Computed values

tetragonal FeCoNi in I4mm, #107 | PBE | density of states N(E) averaged over approximately EF ± 0.2 eV: 1.108 states/eV per atom | average vF: 2.665 10⁵ m/s | spin polarization near EF: -65.84 % | maximum local spin moment: 2.537 Bohr magnetons
orthorhombic LiSn2B4 in Amm2, #38 | r2SCAN+rVV10 (remark: doubtful) | density of states N(E) averaged over approximately EF ± 0.2 eV: 0.292 states/eV per atom
tetragonal BiO2 in P42/mnm, #136, at 2 GPa | LDA | density of states N(E) averaged over approximately EF ± 0.2 eV: 0.365 states/eV per atom
hexagonal FeS in P63/mmc, #194 | SCAN | density of states N(E) averaged over approximately EF ± 0.2 eV: 0.644 states/eV per atom | average vF: 2.894 10⁵ m/s
orthorhombic Ge2SiC in Pmm2, #25, at 3 GPa | PBEsol | density of states N(E) averaged over approximately EF ± 0.2 eV: 0.145 states/eV per atom
rhombohedral K2Br3 in R-3c, #167, at 6 GPa | PBE (remark: doubtful) | density of states N(E) averaged over approximately EF ± 0.2 eV: 0.557 states/eV per atom
orthorhombic Pd5AuSn2 in Amm2, #38, at 4 GPa | PBEsol | density of states N(E) averaged over approximately EF ± 0.2 eV: 0.360 states/eV per atom
TaRe2S5Se, 2D slab, uniaxial strain εyy = +2.4%, y in-plane and ⊥ shortest lattice vector | PBEsol (remark: doubtful: the average over energy may be far from the value at the Fermi level itself, and can even change the other way) | density of states N(E) averaged over approximately EF ± 0.2 eV: 0.380 states/eV per atom
In2TeS in R-3m, at 1.5 GPa | PBE | density of states N(E) averaged over approximately EF ± 0.2 eV: 0.500 states/eV per atom | average vF: 7.149 10⁵ m/s
orthorhombic AuCuSn8 in C222, #21, (001) biaxial strain, ε = +1% | PBEsol | density of states N(E) averaged over approximately EF ± 0.2 eV: 0.460 states/eV per atom
MnNbP2 in P-3m1 | rSCAN | density of states N(E) averaged over approximately EF ± 0.2 eV: 0.574 states/eV per atom | average vF: 3.659 10⁵ m/s | spin polarization near EF: -29.99 % | maximum local spin moment: 2.724 Bohr magnetons
tetragonal Pb2NbSnO6 in P4/mmm, #123 | PBEsol | density of states N(E) averaged over approximately EF ± 0.2 eV: 0.360 states/eV per atom
monoclinic HfTa2Nb2C5 in Cm, #8, (001) plane strained biaxially by +1.6%, remaining dimensions unchanged | r2SCAN | density of states N(E) averaged over approximately EF ± 0.2 eV: 0.312 states/eV per atom
orthorhombic WMoIrPt in Pmm2, #25, uniaxial strain ε = +1% along [001] | r2SCAN | density of states N(E) averaged over approximately EF ± 0.2 eV: 0.477 states/eV per atom | average vF: 5.705 10⁵ m/s | energy difference ΔE with respect to the unstrained lattice: 2.342 meV/atom | uniaxial stress (+ tensile, − compressive): 4.699 GPa
orthorhombic Ti2NbAl5 in Pmm2, #25, (100) biaxial strain, ε = -1% | PBE | density of states N(E) averaged over approximately EF ± 0.2 eV: 0.486 states/eV per atom | energy difference ΔE with respect to the unstrained lattice: 2.140 meV/atom | average in-plane normal stress (+ tensile, − compressive): -1.980 GPa
tetragonal IrCoAl2 in P4/mmm, #123, uniaxial [100] strain of +2.4%, laterally clamped | LDA | density of states N(E) averaged over approximately EF ± 0.2 eV: 0.380 states/eV per atom | average vF: 3.433 10⁵ m/s | maximum local spin moment: 0.000 Bohr magnetons